Calculated properties

## amorphous Cu57Ta37Zr6
r2SCAN results
remark: a learned potential made the glass; the alloy has partly unmixed; this method failed its lab check
total thermal conductivity at 300 K: 5.37 W/(m K)
electronic thermal conductivity at 300 K: 4.79 W/(m K)
vibrational thermal conductivity at 300 K: 0.58 W/(m K)

## amorphous Zr51P20Ta19Cu10
r2SCAN results
remark: a learned potential made the glass; this method failed its lab check
total thermal conductivity at 300 K: 4.33 W/(m K)
electronic thermal conductivity at 300 K: 3.87 W/(m K)
vibrational thermal conductivity at 300 K: 0.46 W/(m K)

## a-MoTiN (atomic ratio Mo:Ti:N = 47:20:33)
r2SCAN results
remark: a learned potential made the glass; this method failed its lab check
total thermal conductivity at 300 K: 4.55 W/(m K)
electronic thermal conductivity at 300 K: 3.86 W/(m K)
vibrational thermal conductivity at 300 K: 0.69 W/(m K)

## ZrCaBP amorphous alloy (atomic ratio Zr:Ca:B:P = 69:19:7:5)
r2SCAN results
remark: a learned potential made the glass; the alloy has partly unmixed; this method failed its lab check
total thermal conductivity at 300 K: 3.97 W/(m K)
electronic thermal conductivity at 300 K: 3.49 W/(m K)
vibrational thermal conductivity at 300 K: 0.48 W/(m K)

## amorphous Mg0.7Cu0.285Au0.015
r2SCAN results
remark: a learned potential made the glass; this method failed its lab check
total thermal conductivity at 300 K: 11.6 W/(m K)
electronic thermal conductivity at 300 K: 11.0 W/(m K)
vibrational thermal conductivity at 300 K: 0.59 W/(m K)

## amorphous Ni55Ir18P18Ta9
r2SCAN results
remark: a learned potential made the glass; this method failed its lab check
total thermal conductivity at 300 K: 5.00 W/(m K)
electronic thermal conductivity at 300 K: 4.45 W/(m K)
vibrational thermal conductivity at 300 K: 0.55 W/(m K)

## ZrTiSi amorphous alloy (atomic ratio Zr:Ti:Si = 56:33:11)
r2SCAN results
remark: a learned potential made the glass; this method failed its lab check
total thermal conductivity at 300 K: 4.87 W/(m K)
electronic thermal conductivity at 300 K: 4.28 W/(m K)
vibrational thermal conductivity at 300 K: 0.58 W/(m K)

## a-WSiN (atomic ratio W:Si:N = 56:5:39)
r2SCAN results
remark: a learned potential made the glass; this method failed its lab check
total thermal conductivity at 300 K: 3.05 W/(m K)
electronic thermal conductivity at 300 K: 2.55 W/(m K)
vibrational thermal conductivity at 300 K: 0.50 W/(m K)

## WNbB amorphous alloy (atomic ratio W:Nb:B = 57:12:31)
r2SCAN results
remark: a learned potential made the glass; this method failed its lab check
total thermal conductivity at 300 K: 4.93 W/(m K)
electronic thermal conductivity at 300 K: 4.40 W/(m K)
vibrational thermal conductivity at 300 K: 0.53 W/(m K)

## amorphous Cu72Nb28
r2SCAN results
remark: a learned potential made the glass; the alloy has partly unmixed; this method failed its lab check
total thermal conductivity at 300 K: 6.64 W/(m K)
electronic thermal conductivity at 300 K: 5.80 W/(m K)
vibrational thermal conductivity at 300 K: 0.83 W/(m K)

## Ta4P amorphous alloy
r2SCAN results
remark: a learned potential made the glass; this method failed its lab check
total thermal conductivity at 300 K: 4.40 W/(m K)
electronic thermal conductivity at 300 K: 3.91 W/(m K)
vibrational thermal conductivity at 300 K: 0.48 W/(m K)

## Pd2CuNiP amorphous alloy
r2SCAN results
remark: a learned potential made the glass; this method failed its lab check
total thermal conductivity at 300 K: 5.59 W/(m K)
electronic thermal conductivity at 300 K: 4.98 W/(m K)
vibrational thermal conductivity at 300 K: 0.61 W/(m K)

## ZrTaSi amorphous alloy (atomic ratio Zr:Ta:Si = 60:34:6)
r2SCAN results
remark: a learned potential made the glass; this method failed its lab check
total thermal conductivity at 300 K: 5.36 W/(m K)
electronic thermal conductivity at 300 K: 4.86 W/(m K)
vibrational thermal conductivity at 300 K: 0.50 W/(m K)

## TaNiSiB amorphous alloy (atomic ratio Ta:Ni:Si:B = 62:7:23:8)
r2SCAN results
remark: a learned potential made the glass; this method failed its lab check
total thermal conductivity at 300 K: 4.17 W/(m K)
electronic thermal conductivity at 300 K: 3.73 W/(m K)
vibrational thermal conductivity at 300 K: 0.45 W/(m K)

## WPtP amorphous alloy (atomic ratio W:Pt:P = 74:8:18)
r2SCAN results
remark: a learned potential made the glass; this method failed its lab check
total thermal conductivity at 300 K: 5.00 W/(m K)
electronic thermal conductivity at 300 K: 4.46 W/(m K)
vibrational thermal conductivity at 300 K: 0.53 W/(m K)

## ZrTiNi amorphous alloy (atomic ratio Zr:Ti:Ni = 54:24:22)
r2SCAN results
remark: a learned potential made the glass; this method failed its lab check
total thermal conductivity at 300 K: 5.08 W/(m K)
electronic thermal conductivity at 300 K: 4.47 W/(m K)
vibrational thermal conductivity at 300 K: 0.61 W/(m K)

## NiSi amorphous alloy (atomic ratio Ni:Si = 64:36)
r2SCAN results
remark: a learned potential made the glass; some cells are partly ordered; this method failed its lab check
total thermal conductivity at 300 K: 5.27 W/(m K)
electronic thermal conductivity at 300 K: 4.47 W/(m K)
vibrational thermal conductivity at 300 K: 0.80 W/(m K)

## amorphous W45B32Ta23
r2SCAN results
remark: a learned potential made the glass; this method failed its lab check
total thermal conductivity at 300 K: 4.71 W/(m K)
electronic thermal conductivity at 300 K: 4.19 W/(m K)
vibrational thermal conductivity at 300 K: 0.52 W/(m K)

## WCuP amorphous alloy (atomic ratio W:Cu:P = 80:15:5)
r2SCAN results
remark: a learned potential made the glass; this method failed its lab check
total thermal conductivity at 300 K: 5.49 W/(m K)
electronic thermal conductivity at 300 K: 4.91 W/(m K)
vibrational thermal conductivity at 300 K: 0.58 W/(m K)

## NiTiB amorphous alloy (atomic ratio Ni:Ti:B = 50:28:22)
r2SCAN results
remark: a learned potential made the glass; this method failed its lab check
total thermal conductivity at 300 K: 4.29 W/(m K)
electronic thermal conductivity at 300 K: 3.50 W/(m K)
vibrational thermal conductivity at 300 K: 0.79 W/(m K)

## amorphous Zr80N20
r2SCAN results
remark: a learned potential made the glass; this method failed its lab check
total thermal conductivity at 300 K: 4.33 W/(m K)
electronic thermal conductivity at 300 K: 3.78 W/(m K)
vibrational thermal conductivity at 300 K: 0.55 W/(m K)

## a-TiZnN (atomic ratio Ti:Zn:N = 62:12:26)
r2SCAN results
remark: a learned potential made the glass; some cells are partly ordered; this method failed its lab check
total thermal conductivity at 300 K: 3.78 W/(m K)
electronic thermal conductivity at 300 K: 3.08 W/(m K)
vibrational thermal conductivity at 300 K: 0.69 W/(m K)

## amorphous Nb25Ni25Ti25Zr25
r2SCAN results
remark: a learned potential made the glass; this method failed its lab check
total thermal conductivity at 300 K: 5.69 W/(m K)
electronic thermal conductivity at 300 K: 4.99 W/(m K)
vibrational thermal conductivity at 300 K: 0.70 W/(m K)

## TiTaB amorphous alloy (atomic ratio Ti:Ta:B = 49:20:31)
r2SCAN results
remark: a learned potential made the glass; this method failed its lab check
total thermal conductivity at 300 K: 4.23 W/(m K)
electronic thermal conductivity at 300 K: 3.69 W/(m K)
vibrational thermal conductivity at 300 K: 0.54 W/(m K)